Computed values

Crystal; Symmetry; Case; Functional; Remark; Result
Cd6Se4TeS; Cm; -; Stillinger-Weber (force field); -; volume 28.2 Å³/atom
PbZnSn2Se4; C2/m; -; PBEsol; without LO-TO splitting; highest zone-center phonon frequency 163 cm-1
InAlSe2; C2/m; -; HSE06; -; calculated band gap 0.00 eV
MoZn2Al; P4/mmm; -; PET-OMAD-S (machine-learned potential); -; lowest optical phonon at the zone centre (negative if imaginary) 170.7 cm⁻¹
Hg2PbSSe2; P3m1; -; HISS; -; "calculated smallest direct gap 0.932 eV; hole mass (harmonic mean over directions) 0.264 m_e"
MgYCu4; F-43m; in the MgYCo4 lattice; HSE06; -; calculated band gap 0.00 eV
Ga3AlP3N; Pmm2; -; WC; -; density of states within about 0.4 eV of the Fermi level 0.024 states/eV per atom
FrInTe2; P63/mmc; -; r²SCAN; -; formation energy -0.73 eV/atom
Ni3Ge; I4/mmm; -; SG4; -; calculated band gap 0.00 eV
ordered Al0.5Ga0.5Sb0.75P0.25; Cmm2; -; r²SCAN; -; volume 26.7 Å³/atom
ZnSnS3; R-3; -; PBEsol; -; volume 21.3 Å³/atom
MgYFe4; F-43m; -; PET-OMat-S (machine-learned potential); -; "shear modulus (Hill average) 53.36 GPa; Young's modulus (Hill average) 128.8 GPa; elastic constant C11 137.0 GPa; elastic constant C12 41.49 GPa; elastic constant C44 57.45 GPa; Poisson's ratio (Hill average) 0.207"
Ti2IrRh3Sn2; C222; -; r²SCAN; -; "density of states within about 0.4 eV of the Fermi level 0.498 states/eV per atom; highest zone-centre vibration of the computed cell 299.0 cm⁻¹; energy of mixing from TiRh2Sn and TiIr2Sn in the I4/mmm structure -5.382 meV/atom"
GaAl2BN4; I-4; under 6 GPa; PET-OMat-S (machine-learned potential); -; volume 9.3 Å³/atom
Nb2CN; P3m1; -; r²SCAN; -; "density 6.447 g/cm³; mean distance to the nearest neighbour 2.030 Å; lattice constant a 3.294 Å; lattice constant c 5.806 Å; mean distance from the Nb site to its 4 nearest neighbours 2.077 Å"
CsZnInF6; P312; -; LDA; doubtful; hole mass (harmonic mean over directions) 5.268 m_e